CuInPdPt (space group Pmmm); r2SCAN; imaginary dielectric function ε2 (interband only) at 0.5 eV: 63; imaginary dielectric function ε2 (interband only) at 0.75 eV: 77; imaginary dielectric function ε2 (interband only) at 1 eV: 37; imaginary dielectric function ε2 (interband only) at 1.25 eV: 25; imaginary dielectric function ε2 (interband only) at 1.5 eV: 23; imaginary dielectric function ε2 (interband only) at 2 eV: 17
Pt2Te (space group Cmcm); r2SCAN+rVV10; imaginary dielectric function ε2 (interband only) at 3 eV: 13; imaginary dielectric function ε2 (interband only) at 5 eV: 5.9
Ni5GaAl2 (space group I4/mmm); r2SCAN; imaginary dielectric function ε2 (interband only) at 0.5 eV: 66; imaginary dielectric function ε2 (interband only) at 0.75 eV: 36; imaginary dielectric function ε2 (interband only) at 1 eV: 25; imaginary dielectric function ε2 (interband only) at 1.25 eV: 16; imaginary dielectric function ε2 (interband only) at 1.5 eV: 16; imaginary dielectric function ε2 (interband only) at 2 eV: 15
AuGeS (space group Pmn21); r2SCAN; imaginary dielectric function ε2 (interband only) at 0.5 eV: 4.8; imaginary dielectric function ε2 (interband only) at 0.75 eV: 14; imaginary dielectric function ε2 (interband only) at 1 eV: 19; imaginary dielectric function ε2 (interband only) at 1.25 eV: 16; imaginary dielectric function ε2 (interband only) at 1.5 eV: 12; imaginary dielectric function ε2 (interband only) at 2 eV: 13